| compound | symmetry | functional | calculated G0W0+SOC direct band gap [eV] | calculated E_g,dir − E_g (G0W0+SOC) [eV] |
|---|---|---|---|---|
| rhombohedral TlLaSe2 | R-3m | G₀W₀@r2SCAN (with r2SCAN's spin-orbit coupling added) | 2.75 | 0.35 |
| KLiTe | P63/mmc | G₀W₀@r2SCAN (with r2SCAN's spin-orbit coupling added) | 4.05 | 0.00 |